First-principles data

Calculations on Ti2Ge (I4/mmm) with PET-OMat-S (machine-learned potential) yield an atomic volume of 16 Å3/atom.

With HSE06, we obtain for Li2TlI3 (P-4m2) a computed largest E_g near the Fermi energy of 3.816 eV and a computed occupied-unoccupied gap of 3.816 eV.

With PET-OMat-S (machine-learned potential), we obtain for an Al5P4Sb(010) slab (Cm, no. 8) (5.9 Å thick) a surface energy σ of 0.8 J/m².

Calculations on a sheet of NbS2 (P-6m2) (3 layers) with rVV10 yield a cleaving energy of 0.5 J/m².

Calculations on a substitutional Pt impurity at the Os site (Pt_Os) in ThOs2 (Fd-3m, no. 227) (1 out of 16) with r2SCAN yield an electronic DOS in a window of about ±0.4 eV centered on the Fermi energy of 0.907 states/eV per atom.

With rSCAN, we obtain for In2Al2PSbAs2 (Cmm2, no. 35) an atomic volume of 26 Å3/atom.

Calculations on a neutral O vacancy (next to 2 Ir) in Lu2Ir2O7 (Fd-3m) (44-atom cell) with optPBE-vdW yield an electronic DOS in a window of about ±0.4 eV centered on the Fermi energy of 0.503 states/eV per atom.

Calculations on InGa5AlSb7 (Cm) (far pair) with LDA (remark: doubtful: it includes the strain energy of another functional's geometry) yield a pair interaction energy (negative = attractive) of -0.020 eV.

With r2SCAN, we obtain for a neutral Ba vacancy (V_Ba) in BaPtIrGe2 (I-4m2, no. 119) (25-atom simulation cell) an electronic DOS in a window of about ±0.4 eV centered on the Fermi energy of 0.300 states/eV per atom.

Calculations on a HfPd2In(110) slab (P4/mmm, no. 123) (4.7 Å thick) with r2SCAN yield a surface energy σ of 1.2 J/m².

With PBEsol, we obtain for Cs2Cu2CrTe4 (C2/m, no. 12) an atomic volume of 29 Å3/atom.

Calculations on a TiPd(010) slab (P2_1/m, no. 11) (13.6 Å thick) with r2SCAN yield a surface energy σ of 1.9 J/m².